Simulation summary

At the HSEsol level, Pd₂Cd [No. 194] shows a theoretical band-gap energy of 0.00 eV. At the B1WC level, ordered PbZnS₀.₅Te₁.₅ [No. 160] shows a theoretical band-gap energy of 1.22 eV.